When monoclinic Na₂Au₂Si in C2/c is calculated with r²SCAN, the unscreened plasma energy of free electrons is 4.34 eV, the least unscreened plasma energy over polarisations is 2.89 eV, the lowest plasmon is 8.54 eV, the plasmonic quality −ε1/ε2 at 633 nm is 0.45, the sunlight absorbed by an opaque piece is 43 % and the daylight through a 10 nm film is 38 %. We ran r²SCAN on cubic Ba₂YHfO₆ in Fm-3m and found that its unscreened plasma energy of free electrons is 1.92 eV, its lowest plasmon is 1.09 eV, its width of clear window above plasmon is 4.64 eV, its sunlight absorbed by an opaque piece is 83 %, its daylight through a 10 nm film is 96 % and its mean interband ε2 from 800 to 2500 nm is 0.55.